ordered Ga<sub>0.4</sub>Al<sub>0.6</sub>P<sub>0.8</sub>As<sub>0.2</sub> (space group Imm2, No. 44), neutral arsenic antisite on the aluminum site (As<sub>Al</sub>) (site 2 of 3), 30-atom cell by r2SCAN0 (remark: doubtful) → computed widest gap near the Fermi level 1.417 eV, computed gap between filled and empty levels 1.417 eV
S3 Ti1 (space group P2<sub>1</sub>/m, No. 11), substitutional bismuth on the titanium site (Bi<sub>Ti</sub>), 1 in 8 by r2SCAN+D3(BJ) (remark: doubtful) → computed widest gap near the Fermi level 0.436 eV; vs experiment: undoped S3 Ti1 (P21/m): band gap 1.3 eV
Bi1 F6 Mo1 (space group R-3, No. 148), neutral missing bismuth atom (v<sub>Bi</sub>), 32-atom cell by RS-DDH (remark: doubtful) → computed widest gap near the Fermi level 3.580 eV
ordered Mg<sub>0.375</sub>Hg<sub>0.125</sub>Zn<sub>0.5</sub>Te (space group P3m1, No. 156), neutral zinc antisite on the magnesium site (Zn<sub>Mg</sub>) (site 2 of 3), 48-atom cell by HISS → computed widest gap near the Fermi level 1.736 eV, computed gap between filled and empty levels 1.736 eV
RhF3 (space group Fd-3m), O substituting for F, 8.33% O by HSE06 hybrid DFT → computed widest gap near the Fermi level 2.454 eV, computed gap between filled and empty levels 2.454 eV, net spin moment of the cell 1 μB, largest spin moment on one atom 0.557 μB
I3 Rb1 (space group Pnma, No. 62), substitutional calcium on the rubidium site (Ca<sub>Rb</sub>), 1 in 8 by HSE06 hybrid DFT → computed widest gap near the Fermi level 1.139 eV, computed gap between filled and empty levels 0.000 eV
ordered Mg<sub>0.5</sub>Cd<sub>0.5</sub>Se (space group P3m1, No. 156), substitutional phosphorus on the selenium site (P<sub>Se</sub>) (site 5 of 6), 1 in 24 by DFT (PBEsol) (remark: doubtful: the moment doesn't fit the electron count, so bands are partly filled on this k-mesh) → computed widest gap near the Fermi level 1.075 eV, computed gap between filled and empty levels 0.000 eV
Ba1 Ni1 O8 Se2 (space group R-3, No. 148), substitutional bromine on the oxygen site (Br<sub>O</sub>) (3-fold site), 1 in 32 by DD-RSH-CAM (remark: doubtful) → computed widest gap near the Fermi level 3.234 eV